Computed values

formula, symmetry, method, result
Zr3Au2Al4, C2/m, DFT (r2SCAN), mean Bader basin volume (Zr) 15.7 Å³; mean Bader basin volume (Au) 29.7 Å³; mean Bader basin volume (Al) 14.6 Å³
RbAuTe, P63/mmc, r2SCAN+rVV10, mean Bader charge (Rb) 0.79 e; mean Bader charge (Au) -0.43 e; mean Bader charge (Te) -0.36 e